Computed values

| compound | symmetry | case | functional | remark | energy of formation [eV per atom] | lab value |
|---|---|---|---|---|---|---|
| TlInHfZrO6 | Cm, No. 8 | - | MACE-MPA-0 (machine-learned potential) | - | -2.4 | - |
| Nb6AlAu | Pm-3, No. 200 | - | SCAN | doubtful: it includes the strain energy of another functional's geometry | -0.2 | - |
| NiCuSe2S2 | P2/m | - | DFT (PBEsol) | - | -0.2 | - |
| natrite (sodium carbonate) | - | - | r2SCAN meta-GGA | - | -1.9 | formation enthalpy -1130.7 kJ/mol (298.15 K) |
| ordered Hf0.5Zr0.5N | P3m1, No. 156 | - | optB88-vdW | doubtful: it includes the strain energy of another functional's geometry | -2.1 | - |
| Ta3Nb2VN6 | P-6 | - | vdW-DF-cx | doubtful: it includes the strain energy of another functional's geometry | -1.3 | - |
| ordered Zn0.75Cd0.25Te0.5Se0.5 | Cmm2, No. 35 | - | DFT (PBEsol) | - | -0.5 | - |
| AgAsO3 | C2/c, No. 15 | - | PBE+D4 | doubtful: it includes the strain energy of another functional's geometry | -0.7 | - |
| WMo2S3Se3 | Cm, No. 8 | sheet, 1 layer | DFT-LDA | doubtful: it includes the strain energy of another functional's geometry | -0.8 | - |
| ordered Ba0.5Sr0.5Hf0.75Zr0.25O3 | P4mm, No. 99 | - | MACE-MPA-0+D3(BJ) (machine-learned potential) | - | -3.6 | - |
| HfZr2Si3N8 | Pm, No. 6 | - | DFT (PBEsol) | - | -1.1 | - |
| Ti2CSi | P21/m, No. 11 | - | AM05 | doubtful: it includes the strain energy of another functional's geometry | -0.8 | - |
| Ga3Te2Se | C2/m, No. 12 | sheet, 1 layer | DFT-LDA | - | -0.4 | - |
| GeSb2Se4 | R3m, No. 160 | sheet, 1 layer | PET-MAD-S 1.6 (machine-learned potential) | doubtful: it includes the strain energy of another functional's geometry | -0.2 | - |
| LaY3O6 | P3m1, No. 156 | - | r2SCAN meta-GGA | - | -3.8 | - |
| In2AsP | Cm | - | DFT (PBE) | - | -0.2 | - |